DFT results

[PBEsol on r²SCAN+rVV10 geometries] a free-standing (001) film of 2 cation layers cut from tetragonal (P42/nmc) Hf0.5Zr0.5O2, indexed on a 3.6 × 3.6 × 5.2 Å cell, Hf and Zr in alternate planes, with 2 H2O taken up on each face per 26 Å² cell (remark: not checked against measurements; it may have no barrier to the lower form; sensitive to the arrangement of H; only metastable): magnitude of the vacuum-level step across the film = 0.47 eV